Computed values

crystal & symmetry & functional & occupation n_4p per Ge atom & Ge 4p-band center vs. EF (occupied states) [eV] \\
\hline
Pr2Co3Ge5 & Ibam & r²SCAN & 2.8 & -3.26 \\